First-principles data

| compound | symmetry | system | theory | remark | result |
|---|---|---|---|---|---|
| hexagonal NNb | P-6m2, hexagonal | V_Nb–F complex, F next to 2 Nb and 4 N | DFT (r2SCAN) | not checked against measurements | binding energy of interstitial fluorine to the vacancy excluding ZPE (positive for attraction) 2.74 eV; Eb of interstitial F to the vacancy (with ZPE, Eb > 0 for attraction) 2.76 eV |
| AlN | P63mc | Ca on Al's site at the threading mixed (a+c) dislocation, Burgers vector 1/3⟨11-23⟩, line along [0001], glide plane (1-100), lowest core structure found, one defect per 10.0 Å of line | DFT (r2SCAN) | - | distance between calcium and its closest atom in the bulk, charge -1 2.20 Å; Löwdin charge of Ca in the bulk, charge state -1 1.84 e |
| the reaction Ru(C2H5)Cp(CO)2* + O* → Ru(cyclo[CCHCHCHCH])(C2H5)(CO)2* + OH* on Ru(10-11) | - | - | rev-vdW-DF2 | this method puts whole depositions too far uphill; a ligand is bound by another atom than usual; an adsorbate's ring lies on the surface, and has nearly left its metal | energy change of the surface reaction, each species adsorbed on its own -0.95 eV |
| gaseous BrF5 | - | name: bromine pentafluoride | binary-encounter-Bethe (BEB) theory on G0W0 levels//ωB97X-D3(BJ) | not checked against measurements | 200 eV total electron ionisation (EI) cross-section 8.47 Å²; 500 eV total electron ionisation (EI) cross-section 5.63 Å²; 1000 eV total electron ionisation (EI) cross-section 3.60 Å² |
| quartz (O2Si) | P3_221, trigonal | S substitutional on O adjacent to a vacancy on the Si sublattice (S_O–V_Si), charge -1, spin 1/2, about C1 symmetry, nucleus: Si with 4 O at 1.62 to 1.83 Å and 1 S at 2.26 Å, 2.26 Å from the atom with the most spin | PBEsol on HSE06 geometries | this charge is never the stable one; the isotropic part lacks core polarization | isotropic hyperfine constant a(²⁹Si) 14.0 MHz; anisotropic HF interaction constant b for ²⁹Si (defined by A∥ = a + 2b) -1.24 MHz |
| V_O+H near the interface of the HfO2/SiO2/Si(001) stack (model 2) | - | 2.6 Å into the amorphous SiO2 from interface 1, the upper (001) face of Si against SiO2 | HISS | one site in one model; the same calculation in HSE06 missed its lab check | E(+1/0) − EV, with EV of Si 0.54 eV; E(0/-1) − EV, with EV of Si 1.25 eV |
| baddeleyite (O2Zr) | - | Ir substitutional on Zr (Ir_Zr), charge +3, spin 2, about C1 symmetry, nucleus: O with 1 Ir at 1.94 Å and 3 Zr at 2.31 to 2.76 Å, 1.94 Å from the atom with the most spin | hybrid DFT (HSE06) | - | isotropic hyperfine parameter a for ¹⁷O -8.10 MHz; electron–nuclear dipolar coupling constant T for ¹⁷O (A∥ = A_iso + 2T) -6.29 MHz; ¹⁷O NQCC -3.96 MHz; quadrupole asymmetry parameter 0.72; Voronoi atomic spin population ρ 0.290 electrons; integrated s spin density inside the atomic PAW sphere 0.006 electrons |
| a 5-layer stack of H-MoTe2 in AbA BcB CaC BcB AbA stacking | - | sites lettered from the bottom, anions in capitals | rev-vdW-DF2 | not checked against measurements; sensitive to the choice of valence shells | Δz between the facing atomic planes of layers 1 and 2 (bottom layer = 1) 3.439 Å; Δz between the facing atomic planes of layers 2 and 3 (bottom layer = 1) 3.443 Å; Δz between the facing atomic planes of layers 3 and 4 (bottom layer = 1) 3.443 Å; Δz between the facing atomic planes of layers 4 and 5 (bottom layer = 1) 3.439 Å |
| reaction Al(acac)(CH3)* → Al(CH3)* + acac* on Al/Cu-terminated θ-CuAl2(101) | - | acac: acetylacetonate | rev-vdW-DF2 | this method missed its lab check; a much lower path may exist; DFT didn't follow the whole path | activation energy from the adsorbed reactant 1.41 eV |
| hexagonal MoP | P-6m2, hexagonal | freestanding 1.13-nm-thick (11-20)-oriented thin film, 7 atomic layers, with 5.6 H atoms/nm² adsorbed in an ordered layer on the top face | PBEsol on rescaled r2SCAN geometries | not checked against measurements | adsorption energy per H atom relative to ½ H2 (negative = bound, no ZPE) -0.74 eV |
| Si(100)-(2×1), with one H on each dimer atom | - | etch step F2(g) → F (on a further Si and a further Si) + F (on the site's neighbour Si), with the surface's Si-Si parted (the first reaction of F2 near the Si-Si dimer bond of (*Si)2(*SiH)SiH; biaxially strained by -2%), 1.14 nm² cell | r2SCAN+rVV10 | this method missed its lab check on barriers; another bond may react more easily; no saddle was found | Ea from the start of the path 0.00 eV |
| amorphous phase of In-Ga-Zn-O with 2:1:1 cation stoichiometry | - | Ga atom (with a share of the trapped electrons; neighbours O at 1.84, 1.87 and 1.88 Å; nearest metal In at 2.64 Å; 1.71 Å from the defect) at an O vacancy with one H 2.3 Å away (charge -1; as H on metal; the missing O was bonded to 1 In and 2 Ga; the metals nearest to the vacant site are Ga at 1.7 Å, In at 1.7 Å, Ga at 2.2 Å, Zn at 3.2 Å and In at 3.2 Å) | HSE06 ΔSCF on r2SCAN geometries | not checked against measurements; a learned potential made the glass; it may ionize in a larger cell; metals trap two of the electrons, and in HSE06 such forms are almost never as stable as charge +1; without the cell's charged background, about 0.2 eV higher per unit of positive charge | Ga 2p XPS binding energy shift vs. the mean over Ga atoms in the defect-free film -0.36 eV |
| monolayer GaInS3 in the α-In2Se3 structure with atomic sequence S–Ga–S–In–S from bottom to top | - | the polar form is the one with its fourfold metal below, in a form with sixfold metals and the middle anion centred (AbCaB), on its own relaxed lattice | DFT-LDA | not checked against measurements | relative energy (polar phase set to zero) 342.74 meV per 5-atom cell |
| SiF3(ads) → SiF2(ads) + F(ads) on the Ir(100) surface | - | - | r2SCAN+rVV10//rev-vdW-DF2 | not checked against measurements | energy change of the surface reaction, each species adsorbed on its own 0.69 eV |
| reaction Cu(hfac)(vtms)* → Cu(CF3C(O)CC(CF3)O)(vtms)* + H* on Cu(111) | - | hfac: hexafluoroacetylacetonate, vtms: vinyltrimethylsilane, SiC5H12 | optB88-vdW//rev-vdW-DF2 | the same calculation in rev-vdW-DF2 missed its lab check | activation energy from the adsorbed reactant 2.40 eV; ETS − E(gas-phase reactant) 0.83 eV |
| bare Mo(110) surface | - | band of the C-C stretch of CH3 bonded to C (mixed with the rock of CH3 bonded to C; O-C stretch of CH bonded to two C and O; the lower in wavenumber of 2 such; one mode per cell) at the reacting site after the step AlMe2(OiPr) → AlMe(OiPr)* + Me*, 1.1 nm² cell | r2SCAN+rVV10 | such values missed their lab check in r2SCAN+rVV10; the product may have lower forms | ω_harm 915 cm-1 |